Calculated properties

Task: estimate the rev-vdW-DF2 result for the conversion of adsorbed NH3 and adsorbed iodine into adsorbed NH2 and adsorbed HI on Ni/Si-terminated NiSi(111).
Answer: breaking N-H bond distance at the TS 2.88 Å, hydrogen-iodine distance in the activated complex (bond being formed) 1.64 Å, modulus of the imaginary harmonic frequency of the transition structure on a rigid slab 170 cm^-1, q_ads(TS), net Bader charge -0.76 e and ZPE(TS) − ZPE(reactant state) -0.23 eV